{"formula": "orthorhombic CuGaVO5", "sg": "Pnma, No. 62", "xc": "r²SCANh", "maximum atomic magnetic moment μ_max [Bohr magnetons]": 0.71, "saturation magnetisation μ_0M_s [T]": 0.00, "energetic preference for ferromagnetism over the lowest-lying alternative ordering [meV per magnetic atom]": -10}
{"formula": "tetragonal V4O5", "sg": "I4/m, No. 87", "xc": "r²SCAN+U", "maximum atomic magnetic moment μ_max [Bohr magnetons]": 1.78, "saturation magnetisation μ_0M_s [T]": 0.00, "energetic preference for ferromagnetism over the lowest-lying alternative ordering [meV per magnetic atom]": -214}